Calculated properties

With HISS, we obtain for tetragonal Cl₅Fr₂OW [I4mm] a DOS near EF (about ±0.2 eV) of 0.504 states/eV per atom.
Calculations on the (110) surface of Hf2RhAu3 [P4mm] (9.8 Å film) with PBEsol yield a DOS near EF (about ±0.2 eV) of 0.463 states/eV per atom.
With BEEF-vdW, we obtain for a (110) thin film of Fe₅Si₄W (thickness t ≈ 8 Å (ordered-cell indices), Os substitution at the outermost Fe sites) a DOS near EF (about ±0.2 eV) of 0.596 states/eV per atom.
Calculations on a (010) thin film of BaSi₂ (thickness ~8 Å, La replacing the outermost Ba atoms) with PBEsol yield a DOS near EF (about ±0.2 eV) of 0.422 states/eV per atom.
Calculations on a (010) slab of monoclinic C₃Nb₂Ti [C2/m] (14.0 Å thick layer) with WC yield a DOS near EF (about ±0.2 eV) of 0.375 states/eV per atom.
With r²SCAN+D3(BJ), we obtain for the (010) surface of Ti4CN3 [P2/c] (12.0 Å film) a DOS near EF (about ±0.2 eV) of 0.385 states/eV per atom.
With r²SCAN+rVV10, we obtain for a (100) slab of tetragonal NV₈ [P4₂/mnm] (8.6 Å thick layer) a DOS near EF (about ±0.2 eV) of 1.004 states/eV per atom.
With OFR2, we obtain for orthorhombic Pd₃W [Pmmn] a DOS near EF (about ±0.2 eV) of 0.637 states/eV per atom.
Calculations on a (10-10) slab of hexagonal BaInRh₂ [P6₃/mmc] (8.0 Å thick layer) with BEEF-vdW yield a DOS near EF (about ±0.2 eV) of 0.913 states/eV per atom.
Calculations on a (100) thin film of GaNi₄Pt₄ (thickness ≈ 8 Å, indices referred to the ordered cell) with MS1 yield a DOS near EF (about ±0.2 eV) of 0.688 states/eV per atom, a spin polarization P close to the Fermi level of -34.33 % and a highest spin magnetic moment among all atomic sites of 0.867 μ_B.
With HSE12s, we obtain for a (001) slab of monoclinic NTiZr [C2/m] (19.7 Å thick layer) a DOS near EF (about ±0.2 eV) of 0.602 states/eV per atom.
With r2SCAN, we obtain for the (11-20) surface of Ti2InN [P63/mmc] (6.1 Å film) a DOS near EF (about ±0.2 eV) of 0.558 states/eV per atom.
Calculations on a (110) thin film of AuCuLa₂ (thickness ≈ 8 Å, indices referred to the ordered cell) with PBEsol yield a DOS near EF (about ±0.2 eV) of 0.971 states/eV per atom.
With MS-B86bl, we obtain for the (11-20) surface of SrAuAs [P-6m2] (11.0 Å film) a DOS near EF (about ±0.2 eV) of 0.175 states/eV per atom.
With PBEsol, we obtain for the (100) surface of Pd4AgSn [C2/m] (4.2 Å film) (remark: doubtful) a DOS near EF (about ±0.2 eV) of 0.740 states/eV per atom.
Calculations on tetragonal Pd₂SrZr [P4/mmm] with r²SCAN+SOC yield a DOS near EF (about ±0.2 eV) of 0.591 states/eV per atom and an avg. Fermi velocity vF of 4.278 10⁵ m/s.
With HSEsol+SOC, we obtain for a (001) slab of orthorhombic AlLuPt [Pnma] (11.5 Å thick layer) a DOS near EF (about ±0.2 eV) of 0.482 states/eV per atom.
With OFR2, we obtain for tetragonal CrFe₂Rh [I4/mmm] (remark: doubtful) a DOS near EF (about ±0.2 eV) of 1.009 states/eV per atom, an avg. Fermi velocity vF of 3.047 10⁵ m/s, a spin polarization P close to the Fermi level of -28.57 % and a highest spin magnetic moment among all atomic sites of 2.440 μ_B.
With HSE06, we obtain for a (100) thin film of Al₂InZn₂ (thickness ≈ 10 Å, indices referred to the ordered cell) (remark: doubtful) a DOS near EF (about ±0.2 eV) of 0.326 states/eV per atom.
Calculations on a (010) slab of orthorhombic Mo₃TaTi [Fmm2] (9.1 Å thick layer) with r²SCAN+SOC yield a DOS near EF (about ±0.2 eV) of 0.942 states/eV per atom.
With LDA, we obtain for a (010) thin film of BPt₂ (thickness ≈ 8 Å) (remark: doubtful) a DOS near EF (about ±0.2 eV) of 0.325 states/eV per atom.
With HISS, we obtain for a (110) thin film of GaMnNi₃ (thickness ≈ 8 Å, indices referred to the ordered cell) a DOS near EF (about ±0.2 eV) of 0.244 states/eV per atom, a spin polarization P close to the Fermi level of 5.39 % and a highest spin magnetic moment among all atomic sites of 4.229 μ_B.
With OFR2, we obtain for monoclinic InPt₂SbSr [P2₁/m] a DOS near EF (about ±0.2 eV) of 0.527 states/eV per atom.
Calculations on the (110) surface of Y3Ag2In [P4/mmm] (7.6 Å film) with r2SCAN yield a DOS near EF (about ±0.2 eV) of 1.010 states/eV per atom.